Computed values

Task: estimate the GFN1-xTB (tight binding) result for ordered Si₀.₅Ge₀.₅ (P3m1, #156) (at 1 GPa) (remark: doubtful: the gap is so narrow that the bands may be inverted).
Answer: average electron effective mass 0.24 m_0